Within DFT-r2SCAN, Al6N5P in R3 is found to have an E_f of -1.3 eV per atom.
Within DFT-r2SCAN, B4N2PBi in Cm, No. 8 is found to have an E_f of 0.0 eV per atom.